| compound | space group | system | functional | remark | result |
|---|---|---|---|---|---|
| HfO4Si | I41/amd, tetragonal | vacancy–silicon defect pair (V_O–Si_Hf), charge-state-specific ground-state geometry | DFT (r2SCAN) | not checked against measurements | relaxation volume of the defect with charge 0 -8.4 Å^3; biaxial strain coefficient of the formation energy, (001) plane, tensile strain positive, charge state q = 0 290 meV/%; dE_f/dε for uniaxial stress ∥ [100] (ε > 0 in tension, q = 0, min. over orientations) 61 meV/%; strain derivative of the defect formation energy for uniaxial stress along [100] (tensile strain positive), charge state 0, maximum over defect orientations 214 meV/% |
| AsGa | - | hydrogen–tellurium defect pair (H_i–Te_As), charge-state-specific ground-state geometry | DFT (r2SCAN) | - | relaxation volume of the defect with charge 0 15.7 Å^3; biaxial strain coefficient of the formation energy, (001) plane, tensile strain positive, charge state q = 0 -81 meV/%; dE_f/dε for uniaxial stress ∥ [110] (ε > 0 in tension, q = 0, min. over orientations) -42 meV/%; strain derivative of the defect formation energy for uniaxial stress along [110] (tensile strain positive), charge state 0, maximum over defect orientations -38 meV/% |
| zircon (O4SiZr) | - | vacancy–lanthanum defect pair (V_O–La_Zr), charge-state-specific ground-state geometry | DFT (r2SCAN) | not checked against measurements | Ω_rel for q = +1 with E_F at the valence-band maximum 13.4 Å^3; defect relaxation volume in charge state +1 at E_F = E_CBM 17.8 Å^3; ∂E^f/∂ε_biax, (001) plane, tensile ε > 0, q = +1, E_F = VBM -172 meV/%; lowest slope of formation energy vs. tensile strain among defect orientations, uniaxial stress along [100], charge +1, Fermi level at the valence band maximum -93 meV/%; max ∂E_form/∂ε for [100] uniaxial stress, tension positive, maximum taken over orientations, charge state q = +1, ε_F = VBM -71 meV/% |
| 3C-CSi | - | vacancy–boron defect pair (V_Si–B_Si), charge-state-specific ground-state geometry | hybrid DFT (HSE06) | the spin is unsure; the pair may not be bound; not checked against measurements | Ω_rel for q = -2 with E_F at the valence-band maximum -3.3 Å^3; defect relaxation volume in charge state -2 at E_F = E_CBM -2.5 Å^3; minimum dE_f/dε over defect orientations for biaxial tensile strain in the (001) plane, q = -2, E_F at the VBM 33 meV/%; (dE_f/dε_∥)_max over orientations, (001) biaxial strain, tension positive, q = -2, E_F = E_VBM 80 meV/%; lowest slope of formation energy vs. tensile strain among defect orientations, uniaxial stress along [110], charge -2, Fermi level at the valence band maximum 1 meV/%; max ∂E_form/∂ε for [110] uniaxial stress, tension positive, maximum taken over orientations, charge state q = -2, ε_F = VBM 55 meV/% |
| Ge | - | hydrogen–silicon defect pair (H_i–Si_Ge), charge-state-specific ground-state geometry | hybrid DFT (HSE06) | - | Ω_rel for q = -1 with E_F at the valence-band maximum 0.3 Å^3; defect relaxation volume in charge state -1 at E_F = E_CBM -7.9 Å^3; ∂E^f/∂ε_biax, (001) plane, tensile ε > 0, q = -1, E_F = VBM -2 meV/%; lowest slope of formation energy vs. tensile strain among defect orientations, uniaxial stress along [110], charge -1, Fermi level at the valence band maximum -5 meV/%; max ∂E_form/∂ε for [110] uniaxial stress, tension positive, maximum taken over orientations, charge state q = -1, ε_F = VBM 4 meV/% |
| alpha-Al2O3 | - | vacancy–lanthanum defect pair (V_O–La_Al), charge-state-specific ground-state geometry | DD-r2SCAN | not checked against measurements | Ω_rel for q = +1 with E_F at the valence-band maximum 13.9 Å^3; defect relaxation volume in charge state +1 at E_F = E_CBM 21.9 Å^3 |
| wurtzite GaN | P63mc | Ca on Ga's site next to S on N's site, in its lowest form at each charge | hybrid DFT (HSE06) | not checked against measurements | Ω_rel for q = +1 with E_F at the valence-band maximum 22.8 Å^3; defect relaxation volume in charge state +1 at E_F = E_CBM 28.9 Å^3; ∂E^f/∂ε_biax, (001) plane, tensile ε > 0, q = +1, E_F = VBM -539 meV/%; lowest slope of formation energy vs. tensile strain among defect orientations, uniaxial stress along [100], charge +1, Fermi level at the valence band maximum -185 meV/%; max ∂E_form/∂ε for [100] uniaxial stress, tension positive, maximum taken over orientations, charge state q = +1, ε_F = VBM -180 meV/% |
| rhombohedral LaAlO3 | R-3c | interstitial P, in the lowest form on its migration path | hybrid DFT (HSE06) | rough, as the host's stress is far from linear; depends on the cell's size; a rival form or path lies close; not checked against measurements | Ω_rel for q = -1 with E_F at the valence-band maximum 30.3 Å^3; defect relaxation volume in charge state -1 at E_F = E_CBM 31.8 Å^3 |
| Si2Ti | Fddd, orthorhombic | vacancy–carbon defect pair (V_Ti–C_i), in a hole beside the vacant site, with a the shortest axis and c the longest | DFT (r2SCAN) | - | Ω_rel (supercell size: 192 sites) 0.8 Å^3; shortest defect–Si distance 1.89 angstrom; distance from the C defect atom to the center of the vacant site 2.71 angstrom; QTAIM charge of the C defect atom -2.74 e |
| monoclinic HfO2 | P21/c | Nb on Hf's site next to interstitial H, in its lowest form at each charge | DD-r2SCAN | not checked against measurements | Ω_rel for q = -1 with E_F at the valence-band maximum 2.4 Å^3; defect relaxation volume in charge state -1 at E_F = E_CBM 1.1 Å^3 |
| diamond cubic Si | Fd-3m | Bi on Si's site next to interstitial Cl, in its lowest form at each charge | DD-r2SCAN | - | relaxation volume of the defect with charge 0 33.2 Å^3; minimum dE_f/dε over defect orientations for biaxial tensile strain in the (001) plane, charge state 0 -270 meV/%; (dE_f/dε_∥)_max over orientations, (001) biaxial strain, tension positive, q = 0 -237 meV/%; dE_f/dε for uniaxial stress ∥ [110] (ε > 0 in tension, q = 0, min. over orientations) -179 meV/%; strain derivative of the defect formation energy for uniaxial stress along [110] (tensile strain positive), charge state 0, maximum over defect orientations -66 meV/% |
| baddeleyite (O2Zr) | - | titanium–carbon defect pair (Ti_Zr–C_O), charge-state-specific ground-state geometry | DFT (r2SCAN) | not checked against measurements | Ω_rel for q = -2 with E_F at the valence-band maximum 4.4 Å^3; defect relaxation volume in charge state -2 at E_F = E_CBM 4.2 Å^3; ∂E^f/∂ε_biax, (001) plane, tensile ε > 0, q = -2, E_F = VBM -57 meV/%; strain derivative of the defect formation energy under uniaxial tension along [100], charge state -2, Fermi level at the VBM -97 meV/% |
| wurtzite AlN | P63mc | Hf on Al's site next to Mg on Al's site, in its lowest form at each charge | DFT (r2SCAN) | not checked against measurements | relaxation volume of the defect with charge 0 12.1 Å^3; biaxial strain coefficient of the formation energy, (001) plane, tensile strain positive, charge state q = 0 -329 meV/%; dE_f/dε for uniaxial stress ∥ [100] (ε > 0 in tension, q = 0, min. over orientations) -126 meV/%; strain derivative of the defect formation energy for uniaxial stress along [100] (tensile strain positive), charge state 0, maximum over defect orientations -113 meV/% |
| β-Ga2O3 | C2/m, monoclinic | magnesium–germanium defect pair (Mg_Ga–Ge_Ga), charge-state-specific ground-state geometry | HSEsol | not checked against measurements | relaxation volume of the defect with charge 0 1.7 Å^3; biaxial strain coefficient of the formation energy, (001) plane, tensile strain positive, charge state q = 0 -34 meV/%; formation energy change per unit tensile strain under [100] uniaxial stress, defect charge 0 -17 meV/% |
| cubic BAs | F-43m | As on B's site next to a vacancy of B, in its lowest form at each charge | hybrid DFT (HSE06) | not checked against measurements | Ω_rel for q = -1 with E_F at the valence-band maximum 12.3 Å^3; defect relaxation volume in charge state -1 at E_F = E_CBM 13.4 Å^3; minimum dE_f/dε over defect orientations for biaxial tensile strain in the (001) plane, q = -1, E_F at the VBM -177 meV/%; (dE_f/dε_∥)_max over orientations, (001) biaxial strain, tension positive, q = -1, E_F = E_VBM -156 meV/%; lowest slope of formation energy vs. tensile strain among defect orientations, uniaxial stress along [110], charge -1, Fermi level at the valence band maximum -115 meV/%; max ∂E_form/∂ε for [110] uniaxial stress, tension positive, maximum taken over orientations, charge state q = -1, ε_F = VBM -59 meV/% |
| GaP | - | gallium-site cadmium, charge-state-specific ground-state geometry | DD-r2SCAN | not checked against measurements | Ω_rel for q = -1 with E_F at the valence-band maximum 8.8 Å^3; defect relaxation volume in charge state -1 at E_F = E_CBM 11.7 Å^3; ∂E^f/∂ε_biax, (001) plane, tensile ε > 0, q = -1, E_F = VBM -57 meV/%; strain derivative of the defect formation energy under uniaxial tension along [110], charge state -1, Fermi level at the VBM -28 meV/% |